We ran DFT-PBEsol on ZrNb₅C₅ (P-1) and found that its density of states within about 0.4 eV of the Fermi energy is 0.379 states/eV per atom.
When the point defect As_Sb (5-fold site) in CuTi₂Sb₃ (P-4m2) (substituted fraction x = 1/12) is calculated with DFT (r2SCAN), the density of states within about 0.4 eV of the Fermi energy is 0.650 states/eV per atom.